MoMnRh14 (P4/mmm, #123) by r²SCAN => absolute value of eQV_zz/h at the manganese nucleus 6.20 MHz, highest nuclear quadrupole resonance frequency of manganese 1.86 MHz
praseodymium oxytelluride (I4/mmm, #139) by r²SCAN => effective mass of the electron polaron 7.0 mₑ
V3InC (Cmcm, #63) by r²SCAN+SOC => magnetocrystalline anisotropy coefficient 0.042 MJ/m³, magnetic anisotropy energy (MAE) 0.0060 meV per magnetic atom
Cu2InAlSe4 (I-4, #82) by GW (G0W0 from r²SCAN) => calculated minimum vertical gap between the valence and conduction bands 1.48 eV, calculated SOC-corrected band gap 1.45 eV, calculated Eg^dir (with SOC) 1.45 eV